Simulation summary

According to unimolecular rate theory on PBE0-D3(BJ), gaseous Al(CH3CH(CH2)CH3)2(Me-amd) (10 Pa in 100 Pa of N2, Me-amd: N,N'-dimethylacetamidinate) (remark: the same calculation in ωB97M-V missed its lab check on main-group rates; faster routes may be missing) has a log10 of the summed rate of all one-step unimolecular decomposition pathways in s⁻¹ at 100 °C of -17.6, a log10 of the summed rate of all one-step unimolecular decomposition pathways in s⁻¹ at 200 °C of -11.1, a log10 of the summed rate of all one-step unimolecular decomposition pathways in s⁻¹ at 300 °C of -6.8, a log10 of the summed rate of all one-step unimolecular decomposition pathways in s⁻¹ at 400 °C of -3.4 and a decomposition temperature at a total one-step unimolecular rate of 0.01 s⁻¹ of 445 °C. At the unimolecular rate theory on ωB97M(2)//PBE0-D3(BJ) level, gaseous SiCl3OH (10 Pa in 100 Pa of N2) (remark: the same calculation in ωB97M-V missed its lab check on main-group rates) shows a log10 of the summed rate of all one-step unimolecular decomposition pathways in s⁻¹ at 100 °C of -22.1, a log10 of the summed rate of all one-step unimolecular decomposition pathways in s⁻¹ at 200 °C of -14.6, a log10 of the summed rate of all one-step unimolecular decomposition pathways in s⁻¹ at 300 °C of -9.8, a log10 of the summed rate of all one-step unimolecular decomposition pathways in s⁻¹ at 400 °C of -6.4 and a decomposition temperature at a total one-step unimolecular rate of 0.01 s⁻¹ of 600 °C. At the unimolecular rate theory on ωB97M(2)//PBE0-D3(BJ) level, gaseous Al(CH3O)(CH3)2 (10 Pa partial pressure, N2 buffer gas at 100 Pa) (remark: the same calculation in ωB97M-V missed its lab check on main-group rates) shows a log10 of the summed rate of all one-step unimolecular decomposition pathways in s⁻¹ at 100 °C of -14.3, a log10 of the summed rate of all one-step unimolecular decomposition pathways in s⁻¹ at 200 °C of -8.5, a log10 of the summed rate of all one-step unimolecular decomposition pathways in s⁻¹ at 300 °C of -4.7, a log10 of the summed rate of all one-step unimolecular decomposition pathways in s⁻¹ at 400 °C of -2.0 and a decomposition temperature at a total one-step unimolecular rate of 0.01 s⁻¹ of 400 °C. At the unimolecular rate theory on r2SCAN-D4//PBE0-D3(BJ) level, gaseous AlH(CH3)I (10 Pa partial pressure, N2 buffer gas at 100 Pa) (remark: the same calculation in ωB97M-V missed its lab check on main-group rates; faster routes may be missing) shows a log10 of the summed rate of all one-step unimolecular decomposition pathways in s⁻¹ at 100 °C of -23.2, a log10 of the summed rate of all one-step unimolecular decomposition pathways in s⁻¹ at 200 °C of -15.0, a log10 of the summed rate of all one-step unimolecular decomposition pathways in s⁻¹ at 300 °C of -9.7, a log10 of the summed rate of all one-step unimolecular decomposition pathways in s⁻¹ at 400 °C of -6.1 and a decomposition temperature at a total one-step unimolecular rate of 0.01 s⁻¹ of 585 °C. At the unimolecular rate theory on CCSD(T)//PBE0-D3(BJ) level, gaseous AlH3 (10 Pa partial pressure, N2 buffer gas at 100 Pa) (remark: the same calculation in ωB97M-V missed its lab check on main-group rates) shows a log10 of the summed rate of all one-step unimolecular decomposition pathways in s⁻¹ at 100 °C of -26.2, a log10 of the summed rate of all one-step unimolecular decomposition pathways in s⁻¹ at 200 °C of -18.4, a log10 of the summed rate of all one-step unimolecular decomposition pathways in s⁻¹ at 300 °C of -13.3 and a log10 of the summed rate of all one-step unimolecular decomposition pathways in s⁻¹ at 400 °C of -9.7. At the unimolecular rate theory on r2SCAN-D4//PBE0-D3(BJ) level, gaseous Cu(dmap)2 (10 Pa in 100 Pa of N2, dmap: 1-dimethylamino-2-propoxide) (remark: the same calculation in ωB97M-V missed its lab check on main-group rates) shows a log10 of the summed rate of all one-step unimolecular decomposition pathways in s⁻¹ at 100 °C of -6.3, a log10 of the summed rate of all one-step unimolecular decomposition pathways in s⁻¹ at 200 °C of -1.3, a log10 of the summed rate of all one-step unimolecular decomposition pathways in s⁻¹ at 300 °C of 1.3, a log10 of the summed rate of all one-step unimolecular decomposition pathways in s⁻¹ at 400 °C of 3.2 and a decomposition temperature at a total one-step unimolecular rate of 0.01 s⁻¹ of 180 °C. At the unimolecular rate theory on ωB97M(2)//PBE0-D3(BJ) level, gaseous Al(N(CH3)2)2Cp (10 Pa partial pressure, N2 buffer gas at 100 Pa) (remark: the same calculation in ωB97M-V missed its lab check on main-group rates) shows a log10 of the summed rate of all one-step unimolecular decomposition pathways in s⁻¹ at 100 °C of -12.3, a log10 of the summed rate of all one-step unimolecular decomposition pathways in s⁻¹ at 200 °C of -6.9, a log10 of the summed rate of all one-step unimolecular decomposition pathways in s⁻¹ at 300 °C of -3.4, a log10 of the summed rate of all one-step unimolecular decomposition pathways in s⁻¹ at 400 °C of -0.9 and a decomposition temperature at a total one-step unimolecular rate of 0.01 s⁻¹ of 350 °C. At the unimolecular rate theory on ωB97M-V//PBE0-D3(BJ) level, gaseous Al(CH3CH(CH2)CH3)2(acac) (10 Pa in 100 Pa of N2, acac: acetylacetonate) (remark: this method missed its lab check on main-group rates) shows a log10 of the summed rate of all one-step unimolecular decomposition pathways in s⁻¹ at 100 °C of -15.3, a log10 of the summed rate of all one-step unimolecular decomposition pathways in s⁻¹ at 200 °C of -9.2, a log10 of the summed rate of all one-step unimolecular decomposition pathways in s⁻¹ at 300 °C of -5.2, a log10 of the summed rate of all one-step unimolecular decomposition pathways in s⁻¹ at 400 °C of -2.3 and a decomposition temperature at a total one-step unimolecular rate of 0.01 s⁻¹ of 410 °C. At the unimolecular rate theory on CCSD(T)//PBE0-D3(BJ) level, gaseous Zn(C2H5)(acac) (10 Pa in 100 Pa of N2, acac: acetylacetonate) (remark: the same calculation in ωB97M-V missed its lab check on main-group rates) shows a log10 of the summed rate of all one-step unimolecular decomposition pathways in s⁻¹ at 100 °C of -15.5, a log10 of the summed rate of all one-step unimolecular decomposition pathways in s⁻¹ at 200 °C of -9.5, a log10 of the summed rate of all one-step unimolecular decomposition pathways in s⁻¹ at 300 °C of -5.6, a log10 of the summed rate of all one-step unimolecular decomposition pathways in s⁻¹ at 400 °C of -2.8 and a decomposition temperature at a total one-step unimolecular rate of 0.01 s⁻¹ of 430 °C. According to unimolecular rate theory on ωB97M(2)//PBE0-D3(BJ), gaseous Al(CH3CH(CH2)CH3)2(CH3O) (10 Pa partial pressure, N2 buffer gas at 100 Pa) (remark: the same calculation in ωB97M-V missed its lab check on main-group rates) has a log10 of the summed rate of all one-step unimolecular decomposition pathways in s⁻¹ at 100 °C of -10.9, a log10 of the summed rate of all one-step unimolecular decomposition pathways in s⁻¹ at 200 °C of -5.8, a log10 of the summed rate of all one-step unimolecular decomposition pathways in s⁻¹ at 300 °C of -2.5, a log10 of the summed rate of all one-step unimolecular decomposition pathways in s⁻¹ at 400 °C of -0.1 and a decomposition temperature at a total one-step unimolecular rate of 0.01 s⁻¹ of 320 °C. According to unimolecular rate theory on r2SCAN-D4//PBE0-D3(BJ), gaseous SiH2Cl2 (10 Pa partial pressure, N2 buffer gas at 100 Pa) (remark: the same calculation in ωB97M-V missed its lab check on main-group rates) has a log10 of the summed rate of all one-step unimolecular decomposition pathways in s⁻¹ at 100 °C of -26.6, a log10 of the summed rate of all one-step unimolecular decomposition pathways in s⁻¹ at 200 °C of -18.2, a log10 of the summed rate of all one-step unimolecular decomposition pathways in s⁻¹ at 300 °C of -12.7, a log10 of the summed rate of all one-step unimolecular decomposition pathways in s⁻¹ at 400 °C of -8.9 and a decomposition temperature at a total one-step unimolecular rate of 0.01 s⁻¹ of 730 °C. At the unimolecular rate theory on ωB97M-V//PBE0-D3(BJ) level, gaseous Al(N(CH3)2)(C2H5)2 (10 Pa in 100 Pa of N2) (remark: this method missed its lab check on main-group rates) shows a log10 of the summed rate of all one-step unimolecular decomposition pathways in s⁻¹ at 100 °C of -9.7, a log10 of the summed rate of all one-step unimolecular decomposition pathways in s⁻¹ at 200 °C of -4.8, a log10 of the summed rate of all one-step unimolecular decomposition pathways in s⁻¹ at 300 °C of -1.7, a log10 of the summed rate of all one-step unimolecular decomposition pathways in s⁻¹ at 400 °C of 0.6 and a decomposition temperature at a total one-step unimolecular rate of 0.01 s⁻¹ of 290 °C. According to unimolecular rate theory on PBE0-D3(BJ), gaseous SiCl3N(C(CH3)(NCH3))(CH3) (10 Pa partial pressure, N2 buffer gas at 100 Pa) (remark: the same calculation in ωB97M-V missed its lab check on main-group rates; faster routes may be missing) has a log10 of the summed rate of all one-step unimolecular decomposition pathways in s⁻¹ at 100 °C of -22.5, a log10 of the summed rate of all one-step unimolecular decomposition pathways in s⁻¹ at 200 °C of -15.0, a log10 of the summed rate of all one-step unimolecular decomposition pathways in s⁻¹ at 300 °C of -10.2, a log10 of the summed rate of all one-step unimolecular decomposition pathways in s⁻¹ at 400 °C of -6.7 and a decomposition temperature at a total one-step unimolecular rate of 0.01 s⁻¹ of 575 °C. According to unimolecular rate theory on PBE0-D3(BJ), gaseous SiBr3CH3 (10 Pa partial pressure, N2 buffer gas at 100 Pa) (remark: the same calculation in ωB97M-V missed its lab check on main-group rates) has a log10 of the summed rate of all one-step unimolecular decomposition pathways in s⁻¹ at 100 °C of -29.9, a log10 of the summed rate of all one-step unimolecular decomposition pathways in s⁻¹ at 200 °C of -20.5, a log10 of the summed rate of all one-step unimolecular decomposition pathways in s⁻¹ at 300 °C of -14.1, a log10 of the summed rate of all one-step unimolecular decomposition pathways in s⁻¹ at 400 °C of -9.5 and a decomposition temperature at a total one-step unimolecular rate of 0.01 s⁻¹ of 675 °C.